Computed values

Formula & System & Theory & Remark & ΔE$_{vac}$ vs. the unmodified surface (referenced to the potential deep in the slab) [eV] \\
\hline
Si(100)-(2×1) passivated with one H per dimer atom, in which 1.7 H/nm² have been swapped for Cl & 1.18 nm² slab cell & r2SCAN+rVV10 & this method missed its lab check on level shifts & 0.38 \\